Compound, Symmetry, System, Method, Smallest principal hole effective mass (HSE06) [m0], "m*_DOS,h (HSE06) [m0]", Assured valence-band density of states effective mass at the HSE06 level [m0], p-type Fermi surface complexity factor calculated with the HSE06 hybrid functional, Assured hole Fermi surface complexity factor (HSE06), Smallest HSE06-calculated vertical energy distance from the hole band to the next band near the VB edge [eV]
Zn₅CdSe₃S₃, Pmm2, carriers: holes, HSE, 0.22, 1.23, 1.23, 3.2, 3.2, 0.30